First-principles data

According to r²SCAN, cubic La$_2$RhCd (space group No. 225) has an average volume per atom of 26.3 Å³ per atom. At the r²SCAN level, InZn₂KF₆ (space group #123) shows a total magnetic moment per atom of 0.00 μB/atom.